Computed values

AgZn3Ga (Cmcm) was studied in r2SCAN, where its wavelength (dip in reflectance) equals 720 nm and its reflectance (dip in reflectance) equals 72 %. Within r2SCAN, TiNiCu2 (F-43m) is found to have an absorption of a small sphere in water (400 to 700 nm) of 13 μm²/μm³ and an absorption of a small sphere in water (700 to 1350 nm) of 6.4 μm²/μm³. Within r2SCAN, CaLaPt8Ga2 (P6/mmm) is found to have a reflectance (450 nm) of 58 %, a reflectance (550 nm) of 57 %, a reflectance (633 nm) of 63 % and a reflectance (650 nm) of 64 %. Within r2SCAN, tetragonal Hf$_2$Ni$_2$Rh$_4$B (I4/mmm) is found to have a mean Bader basin volume (Hf) of 12.2 Å³, a mean Bader basin volume (Ni) of 12.2 Å³, a mean Bader basin volume (Rh) of 16.6 Å³ and a mean Bader basin volume (B) of 6.0 Å³. Within r2SCAN, orthorhombic YRh$_5$P$_2$ (Immm) is found to have an interband ε2 (0.5 eV) of 47, an interband ε2 (0.75 eV) of 38, an interband ε2 (1 eV) of 38, an interband ε2 (1.25 eV) of 38, an interband ε2 (1.5 eV) of 36 and an interband ε2 (2 eV) of 22. Within r2SCAN+rVV10, orthorhombic LiYUSe$_4$ (Imma) is found to have a formation energy of -1.74 eV per atom. fcc Nd (Fm-3m) was studied in r2SCAN, where its mean Bader charge (Nd) equals 0.03 e. monoclinic BaP$_2$ (Pc) was studied in r2SCAN+rVV10, where its calculated band gap equals 0.72 eV.